DFT results

compound & system & functional & remark & Al 2p3/2 core-level binding energy (CLBE, from the surface's pre-adsorption vacuum level, aligned to one measured peak) [eV] \\
\hline
fluorine-passivated Si(100)-2×1 surface with a single F on every dimer atom & Al atom (bonded to 3 C, and to F of the surface) of intact adsorbed AlEt3, adsorption density 0.85 nm⁻² & PBEsol ΔSCF on r²SCAN+rVV10 geometries & its lab check passed, but had no case like this; its calibration, in a metal, may not carry over; at best metastable, as a reacted form is lower & 77.71 \\
bare amorphous Al$_{2}$O$_{3}$ substrate & surface Al atom (bonded to 5 O, and to O of the adsorbate; 0.9 Å below the adsorbate-free surface's top heavy atom) beside intact adsorbed acetylacetone (enol), adsorption density 0.90 nm⁻² & PBEsol ΔSCF on r²SCAN+rVV10 geometries & one small patch, and a learned potential made the glass; its calibration, in a metal, may not carry over; at best metastable, as a reacted form is lower & 79.97 \\